PbSn2S3 (P-3m1)
functional: vdW-DF2
remark: without LO-TO splitting
highest Γ-point phonon frequency: 220 cm⁻¹

AuCr2N (Pmmn, #59)
functional: PET-OMat-S (machine-learned potential)
remark: not the ground state; without LO-TO splitting
highest Γ-point phonon frequency: 543 cm⁻¹

GaCaAsO (P63mc, #186)
functional: SevenNet-l3i5 (machine-learned potential)
remark: without LO-TO splitting
highest Γ-point phonon frequency: 500 cm⁻¹

Pd4Hf8As3P (Cm, #8)
functional: PET-OMat-S (machine-learned potential)
remark: without LO-TO splitting
highest Γ-point phonon frequency: 313 cm⁻¹

GaAuCa2Se4 (I-42m, #121)
functional: PET-MAD-S 1.6 (machine-learned potential)
remark: without LO-TO splitting
highest Γ-point phonon frequency: 232 cm⁻¹

FeBeSi (I4mm, #107)
functional: SevenNet-l3i5+D3(BJ) (machine-learned potential)
remark: without LO-TO splitting
highest Γ-point phonon frequency: 550 cm⁻¹

Ga3Zr2 (Cmcm, #63)
functional: SevenNet-0 (machine-learned potential)
remark: without LO-TO splitting
highest Γ-point phonon frequency: 297 cm⁻¹

TaYMgCaO6 (F-43m, #216)
functional: SevenNet-l3i5 (machine-learned potential)
remark: without LO-TO splitting
highest Γ-point phonon frequency: 866 cm⁻¹

Bi2CuAuO2Se2 (P-4m2, #115)
functional: DFT (PBEsol)
remark: without LO-TO splitting
highest Γ-point phonon frequency: 412 cm⁻¹

SnPdGd (P-62m, #189)
functional: DFT (r2SCAN)
remark: without LO-TO splitting
highest Γ-point phonon frequency: 179 cm⁻¹

BiNaSTe (R3m, #160)
functional: SevenNet-0 (machine-learned potential)
remark: without LO-TO splitting
highest Γ-point phonon frequency: 191 cm⁻¹

S2As2O9 (P21/c, #14)
functional: MACE-MPA-0+D3(BJ) (machine-learned potential)
remark: without LO-TO splitting
highest Γ-point phonon frequency: 1226 cm⁻¹